monoclinic HfO2 [P21/c], Si on Hf's site next to interstitial N, charge +2, C1 symmetry / PBEsol at r2SCAN's lattice / mean distance from N to 2 O neighbours (for the defect's N): 1.315 Å / mean distance from Si to 2 O neighbours (for the defect's Si): 1.671 Å
β-Si3N4(0001) with 6.0 NH2 and 6.0 NH per nm², reaction N-H* + Si2Cl6 → N-Si(SiCl3)Cl2* + HCl (first ligand exchange; SiCl3 = trichlorosilyl), 1.50 nm² cell / RPBE//r2SCAN+rVV10 (remark: not checked against measurements; other bonds change too) / reaction energy (from the separated reactants to the separated products): 0.59 eV / reaction energy (from the separated reactants to the adsorbed products, before desorption): 0.25 eV / desorption energy of the gaseous product: 0.34 eV
thermal ALD of Al3Sc on Al/Sc-terminated Al3Sc(111) from Sc(Me-amd)3, then Al(C2H5)3, doses: 10 Pa for 2 s then 100 Pa for 10 s, with 5 s purges, Me-amd: N,N'-dimethylacetamidinate / a mean-field microkinetic model on optB88-vdW//rev-vdW-DF2 (worse than guessing on published processes) (remark: this model missed its lab check; the precursor already loosens a ligand as it lands; the model has no sink for the precursor's carbon, so any that stays limits growth; the cycles deposit an excess of the co-reactant's metal, with solid C favoured; the co-reactant alone keeps depositing its own metal) / net Al growth per cycle (400 °C): 4.7 atoms/nm² / net Sc growth per cycle (400 °C): 0.00 atoms/nm²
the aqueous cleavage of the Si-N bond of Si(OH)3-NH2 (a cluster model of silicon nitride) by OH⁻ with N(CH3)4⁺, 3 further explicit waters, etchant at 1 mol/L, its parts already together, associative path / LC-ωPBE-D3(BJ)/SMD//B3LYP-D4 (remark: this method missed its lab check) / Gibbs energy of the product complex relative to the separated reactants (25 °C): -55.6 kJ/mol
gas-phase reaction [AgI]2 → 2 AgI / a collision-limit estimate on CCSD(T)//PBE0-D3(BJ) (remark: not checked against measurements) / log10 of an upper bound on the high-pressure rate constant in s⁻¹ (200 °C): -4.4 / log10 of an upper bound on the high-pressure rate constant in s⁻¹ (300 °C): -0.6 / log10 of an upper bound on the high-pressure rate constant in s⁻¹ (400 °C): 2.0
(3-aminopropyl)triethoxysilane adsorbed on α-cristobalite SiO2(101) with 4.9 single silanols per nm², coverage 0.61 per nm², intact / r2SCAN+rVV10 / shortest hydrogen bond (O-H···N, from the surface's H to the acceptor): 1.54 Å / largest change in Si-O bond length on adsorption: 0.016 Å / largest change in C-O bond length on adsorption: 0.013 Å
Ru [P63/mmc], step along [1-210] (that of faces tilted towards (10-10)) on the (10-11) surface, unreconstructed, terrace ending in a close pair of planes, one layer high, from the vicinal (30-32) surface with terraces 13.4 Å wide, lowest-energy edge termination in PBEsol, whose least coordinated atom is Ru with 8 neighbours / r2SCAN+rVV10 on rescaled PBEsol geometries (remark: such dipoles came out smaller than the few measured ones) / step dipole moment per period (positive if it lowers the work function): 0.060 D
gas-phase dissociative attachment (e + TiO(OH) → OH + TiO⁻) / PBE0-D3(BJ)//ωB97X-D3(BJ) (remark: not checked against measurements) / thermochemical threshold energy at 0 K: 3.41 eV